DFT results

CdI2, sheet, two layers, parallel, I over a deeper I | PET-OMAD-S+D3(BJ) (machine-learned potential) | bilayer binding energy: 0.351 J/m^2
SnSTe, isolated sheet, 2L, parallel orientation, Te eclipsing Te | r2SCAN+D3(BJ) | density of states within about 0.2 eV of the Fermi energy: 0.238 states/eV per atom | bilayer binding energy: 0.308 J/m^2
BaSrZrSnO₆ (No. 99), m/n superlattice, m = 1, n = 1 | DFT (PBEsol) | formation energy: -2.87 eV per atom
ordered ZnSe₀.₅Te₀.₂₅S₀.₂₅ (No. 6), m/n superlattice, m = 1, n = 1 | SevenNet-l3i5 (machine-learned potential) | incompressibility: 55 GPa
tin disulfide, isolated sheet, 2L, parallel orientation, S eclipsing S | HSEsol | computed band gap: 2.24 eV
NbWAlC (P63mc) | DFT (PBE) | density of states within about 0.4 eV of the Fermi energy: 0.423 states/eV per atom
Ga₂NP (No. 156) | r2SCAN meta-GGA | density of states within about 0.4 eV of the Fermi energy: 0.061 states/eV per atom
PbHgTe2, sheet, two layers, parallel, Te over Te | HSE06 hybrid DFT (remark: doubtful: the k-mesh, or the interpolation on it, may be too coarse) | computed band gap: 0.82 eV
Ga2SeS, sheet, two layers, turned 180°, S over Se | PBE+D3(BJ) (remark: doubtful) | ionization potential (IP): 5.52 eV
La₄BiSbO₄ (No. 123), m/n superlattice, m = 1, n = 1 | MACE-MPA-0 (machine-learned potential) | volume per atom: 23.2 A^3/atom
ordered In₀.₂₅Ga₀.₂₅Al₀.₅As₀.₂₅P₀.₅Sb₀.₂₅ (No. 6), m/n superlattice, m = 3, n = 3 | DFT-LDA | computed band gap: 0.15 eV
indium(III) telluride, isolated sheet | PBEsol+D3 | work function φ: 5.34 eV